With DFT-r2SCAN, we obtain for NaInF4 (space group I41/amd) a volume per atom of 12.0 Å³ per atom.